DFT results

When a substitutional P dopant (P_{W}) in tungsten (W) [Im-3m] is calculated with LAK + defect scattering theory (remark: spin-orbit coupling would change it), the specific residual resistivity (dilute limit) is 12.2 μΩ cm per at.%.

We ran r2SCAN + defect scattering theory on an O interstitial defect (O_{i}) in tungsten disilicide (WSi2) [I4/mmm] (remark: not checked against measurements; only the initial slope, as a whole at.% may add far less) and found that its direction-averaged residual resistivity per atomic percent in the dilute limit is 35.9 μΩ cm per at.%, its dilute-limit defect resistivity per at.% for current along a is 25.0 μΩ cm per at.% and its out-of-plane (c-axis) residual resistivity per at.%, dilute limit is 57.6 μΩ cm per at.%.